HSEsol run on bixbyite In2O3 (space group Ia-3), Zn-H pair (Zn_In–H_i), ground-state configuration in each charge state (remark: the supercell may bias an open shell's anisotropy; not checked against measurements) finished: minimum dE_f/dε over defect orientations for biaxial tensile strain in the (001) plane, q = +1, EF at the VBM = -32 meV/%, biaxial strain coefficient of the defect formation energy ((001) plane, tensile positive), highest value over all orientations, charge state +1, Fermi energy at the valence-band edge = 61 meV/%, dE_f/dε for uniaxial stress ∥ [110] (ε > 0 in tension, q = +1, EF = E_VBM, min. over orientations) = -19 meV/%, maximum strain derivative of the defect formation energy over orientations, uniaxial tension along [110], charge state +1, Fermi level at the VBM = 38 meV/%
HSE06 run on monoclinic HfO2, Si-Ta pair (Si_Hf–Ta_Hf), ground-state configuration in each charge state (remark: the supercell may bias an open shell's anisotropy; not checked against measurements) finished: strain derivative of the formation energy in charge state 0 under tensile biaxial strain in the (001) plane = 99 meV/%, strain derivative of the defect formation energy under uniaxial tension along [100], charge state 0 = -18 meV/%